Calculated properties

compound	symmetry	case	theory	result
W8Sb16O47S	P1, no. 1	-	r²SCANh	computed band gap with spin-orbit coupling 2.00 eV
intermetallic Gd3Ir	Pnma, no. 62	(031)-oriented surface	r²SCAN+rVV10	work function 3.41 eV
cesium thorium arsenide (Cs2Th2As3)	P-6m2, no. 187	-	rev-vdW-DF2	barrier to sliding 0.00 meV/Å²; barrier to sliding, at the harder gap if there are two 0.00 meV/Å²
SrCaLaBiO6	Pc	-	r2SCAN	density 6.37 g/cm³; energy above competing phases -24 meV/atom; cohesive energy 5.34 eV/atom
BaPbTe2	R-3m	-	r²SCAN+rVV10	volume 38.6 Å³/atom
V2SiC	P63/mmc	(10-10) surface	r2SCAN	surface energy 2.05 J/m2
Rh2NbAl	I4/mmm	-	revTPSS	formation energy -0.71 eV/atom
ordered RhIn0.5Ga0.5	P4/mmm, no. 123	(102)-oriented surface	r²SCAN+rVV10	work function 4.87 eV
intermetallic LaNiSn2	Cmcm, no. 63	(131)-oriented surface, slab: large	r2SCAN	adsorption energy of H by r2SCAN -0.19 eV; adsorption energy of CO by r2SCAN -1.71 eV; adsorption energy of H less that of CO by r2SCAN 1.52 eV
ruthenium niobium oxide (Ru2Nb3O10)	Pna2_1, no. 33	(110)-oriented surface	r2SCAN	surface energy 1.53 J/m2
calcium tungsten oxide (Ca3WO6)	P2_1/c, no. 14	-	HSE06 (on a learned potential's structures, which DFT didn't relax again where its forces were small, with any size correction from that potential's own relaxations, and in HSE06's lattice)	migration barrier for O by vacancies along the easiest path, by HSE06 1.06 eV
InSiS	R-3m, no. 166	-	the study of doping limits (r²SCAN+rVV10, against HSE06's band edges)	p-type doping limit above the valence-band top -0.05 eV; n-type doping limit below the conduction-band bottom -0.21 eV
Mg2CdS3	Fdd2	-	derived from HSE06, and from the study of doping limits (r²SCAN, against HSE06's band edges)	span between the two doping limits 3.40 eV
Ga3AlTe4	P3m1	-	r²SCAN+rVV10	net magnetic moment 0.00 μB/atom
cesium lithium gallium arsenide (Cs2LiGaAs2)	Ibam, no. 72	-	G0W0 from r²SCAN	computed band gap by G0W0 2.11 eV
Cs2Au3Si4O8	P6/mmm, no. 191	-	r2SCAN	shear modulus 21 GPa; Young's modulus 53 GPa
zirconium aluminum nitride (Zr6Al4N3)	Cmcm, no. 63	-	r2SCAN	volume 15.7 Å³/atom
In2SeS2	R3m, no. 160	-	r2SCAN	net magnetic moment 0.00 μB/atom
LuHf2Pt3Sn2Bi	P-4m2	-	r2SCAN	bulk modulus 133 GPa
intermetallic TiTaCo	I4mm, no. 107	(001)-oriented surface	PBEsol	surface energy 2.64 J/m2
praseodymium rhodium telluride (PrRhTe)	F-43m, no. 216	(100)-oriented surface	r²SCAN+rVV10	surface energy 1.11 J/m2
calcite-type InBO3	-	-	r²SCAN+rVV10	net magnetic moment 0.00 μB/atom
cesium yttrium oxide (CsY10O10)	P4/nmm, no. 129	-	r²SCAN+rVV10	surface energy of the lowest termination of the easiest face 0.12 J/m²; work function of the lowest termination of the easiest face 1.93 eV
lithium scandium sulfide (LiScS2)	Pmmn, no. 59	-	r²SCAN+rVV10	volume 17.8 Å³/atom